DFT results

1. A-type La2O3, P dopant on a La site, using elemental reference phases for the atomic chemical potentials: rev-vdW-DF2 with HSE06 band edges (remark: not checked against measurements) E_form (EF at midgap) 3.70 eV, thermodynamically stable charge state at EF = E_VBM + Eg/2 2 e
2. beta-Ga2O3 (#12), Ti in an interstitial position, using elemental reference phases for the atomic chemical potentials: hybrid DFT (HSE06) (remark: a lower state may be missing; a hybrid suits this metal reservoir poorly; not checked against measurements) E_form (EF at midgap) -3.43 eV, thermodynamically stable charge state at EF = E_VBM + Eg/2 4 e, formation energy in the +4 charge state with the Fermi level at the valence band maximum -11.88 eV, formation energy in the +3 charge state with the Fermi level at the valence band maximum -9.01 eV, formation energy in the +2 charge state with the Fermi level at the valence band maximum -5.30 eV
3. indium nitride (InN), As in an interstitial position, using elemental reference phases for the atomic chemical potentials: r2SCAN with HSE06 band edges (remark: an unsure finite-size correction; a lower state may be missing; not checked against measurements) E_form (EF at midgap) 2.33 eV, thermodynamically stable charge state at EF = E_VBM + Eg/2 3 e
4. HfSiO4 (I41/amd), interstitial W, with the pure elements as reservoirs: rev-vdW-DF2 with HSE06 band edges (remark: a lower state may be missing; not checked against measurements) E_form (EF at midgap) 7.64 eV, thermodynamically stable charge state at EF = E_VBM + Eg/2 2 e
5. alpha-SnO (P4/nmm), Ba on Sn's site, with the pure elements as reservoirs: rev-vdW-DF2 with HSE06 band edges (remark: an unsure finite-size correction; not converged with the cell's size; not checked against measurements) E_form (EF at midgap) -2.46 eV, thermodynamically stable charge state at EF = E_VBM + Eg/2 0.00 e
6. zinc indium gallium oxide (ZnInGaO4) (#160), Al dopant on a Zn site, using elemental reference phases for the atomic chemical potentials: rev-vdW-DF2 with HSE06 band edges (remark: not checked against measurements) E_form (EF at midgap) -4.88 eV, thermodynamically stable charge state at EF = E_VBM + Eg/2 1 e
7. beta-Si3N4, As dopant on a N site, on the 6h site with 3 Si neighbours at a mean 1.74 Å, elemental reservoirs: rev-vdW-DF2 with HSE06 band edges (remark: not converged with the cell's size; not checked against measurements) E_form (EF at midgap) 5.96 eV, thermodynamically stable charge state at EF = E_VBM + Eg/2 0.00 e
8. 2H-WS2 (P63/mmc), vanadium (V, which isn't a vacancy) on W's site, with the pure elements as reservoirs: rev-vdW-DF2 with HSE06 band edges (remark: not checked against measurements) E_form (EF at midgap) -0.79 eV, thermodynamically stable charge state at EF = E_VBM + Eg/2 -1 e
9. rhombohedral Bi2Te3 (#166), Cl in an interstitial position, using elemental reference phases for the atomic chemical potentials: r2SCAN+rVV10 with HSE06 band edges (remark: a lower state may be missing; not converged with the cell's size; not checked against measurements) E_form (EF at midgap) 0.43 eV, thermodynamically stable charge state at EF = E_VBM + Eg/2 -1 e
10. MgAl2O4 spinel, Na dopant on an Al site, using elemental reference phases for the atomic chemical potentials: rev-vdW-DF2 with HSE06 band edges (remark: not converged with the cell's size; not checked against measurements) E_form (EF at midgap) 5.71 eV, thermodynamically stable charge state at EF = E_VBM + Eg/2 -2 e
11. cristobalite-like GeSe2 (#122), Hf dopant on a Ge site, using elemental reference phases for the atomic chemical potentials: rev-vdW-DF2 with HSE06 band edges (remark: not checked against measurements) E_form (EF at midgap) -1.87 eV, thermodynamically stable charge state at EF = E_VBM + Eg/2 0.00 e
12. aluminum antimonide (AlSb), As dopant on a Sb site, using elemental reference phases for the atomic chemical potentials: hybrid DFT (HSE06) (remark: not checked against measurements) E_form (EF at midgap) -0.47 eV, thermodynamically stable charge state at EF = E_VBM + Eg/2 0.00 e, formation energy in the 0 charge state with the Fermi level at the valence band maximum -0.47 eV
13. gallium phosphide (GaP), Na dopant on a Ga site, using elemental reference phases for the atomic chemical potentials: r2SCAN with HSE06 band edges (remark: not checked against measurements) E_form (EF at midgap) 2.46 eV, thermodynamically stable charge state at EF = E_VBM + Eg/2 -2 e
14. ordered Ga0.125Al0.875N (#8), Ta dopant on a Ga site, ordered alloy, chemical potentials referenced to the elemental phases: r2SCAN with HSE06 band edges (remark: not checked against measurements) E_form (EF at midgap) 0.47 eV, thermodynamically stable charge state at EF = E_VBM + Eg/2 2 e
15. 2H-WSe2 (P63/mmc), interstitial Co, with the pure elements as reservoirs: r2SCAN+rVV10 with HSE06 band edges (remark: a lower state may be missing; not checked against measurements) E_form (EF at midgap) 2.10 eV, thermodynamically stable charge state at EF = E_VBM + Eg/2 1 e
16. baddeleyite (ZrO2), P in an interstitial position, using elemental reference phases for the atomic chemical potentials: hybrid DFT (HSE06) (remark: a lower state may be missing; not checked against measurements) E_form (EF at midgap) 2.03 eV, thermodynamically stable charge state at EF = E_VBM + Eg/2 3 e, formation energy in the +3 charge state with the Fermi level at the valence band maximum -5.87 eV, formation energy in the +1 charge state with the Fermi level at the valence band maximum 0.59 eV, formation energy in the -1 charge state with the Fermi level at the valence band maximum 8.89 eV, formation energy in the -3 charge state with the Fermi level at the valence band maximum 17.66 eV